{"compound": "a Ge dangling bond (backed by three Ge) with N in place of the Ge near the interface of Al2O3 on Ge(001)", "system": "0.3 Å into the Ge from interface 1, the upper (001) face of Ge against Al2O3", "method": "r²SCAN", "remark": "one site in one model; shallow levels aren't counted", "Fermi-level-independent charge state within the band gap of Ge [e]": 0.00}